I4/mcm Mo5Si3(110) on P42/mnm TiO2(100) / r²SCAN+rVV10 (remark: this method failed a lab check: work of separation) / work of separation 1.50 J/m²
GaAs (110) [F-43m] with an Al2TiO5 (010) [Cmcm] overlayer / r²SCAN+rVV10 / work of separation 0.25 J/m² / shortest distance across 1.96 Å / interface dipole 0.33 eV
CdS (110) [F-43m] with an YSi2 (001) [I41/amd] overlayer / r²SCAN+rVV10 (remark: this method failed a lab check: work of separation) / work of separation 0.74 J/m²
Ti2O (10-10) [P-3m1] with a TiAlN2 (001) [P4/mmm] [rock salt (100)] overlayer / r²SCAN+rVV10 / work of separation 3.69 J/m² / shortest distance across 2.16 Å / contact potential -2.11 eV